Calculated properties

DFT (PBEsol) run on BaSrTiO4 (I4mm), (100) surface, 9.8 Å film finished: electron affinity = 2.10 eV
DFT (PBEsol) run on BiSb3Se3STe2, atomically thin sheet (remark: doubtful) finished: ionization energy = 5.77 eV
PET-OMat-S+D3(BJ) (machine-learned potential) run on Mg2GeHfO6 (R3), neutral Ge-site vacancy (V_{Ge}), 40-atom supercell, elemental reference states finished: formation energy = 10.55 eV
PBE+D3(BJ) run on ZrTiS2Se2 (Pm) finished: formation energy = -1.38 eV per atom
DFT (r2SCAN) run on In2AlGaP2As2 (Fmm2), Fe atom occupying an Al lattice site (Fe_{Al}), 1 out of 4 finished: lattice constant a = 8.134 Å, lattice constant b = 8.188 Å, lattice constant c = 11.59 Å, mean distance from the doped site to its 4 nearest neighbours = 2.403 Å, change in volume per atom = -0.196 %
DFT (PBEsol) run on L10 PdPt (P4/mmm) finished: energy of mixing from Pt and Pd in the Fm-3m structure = -27.27 meV/atom
HSE06@PBE run on (100)-oriented beta-AlGaO3 surface (C2/m), thickness t = 5.9 Å finished: electron affinity = 3.48 eV
DFT (PBE) run on MnNiCl4 (Cmmm), Au atom occupying a Ni lattice site (Au_{Ni}), 1 out of 4 finished: net spin moment of the cell = 13 μB, largest spin moment on one atom = 4.256 μB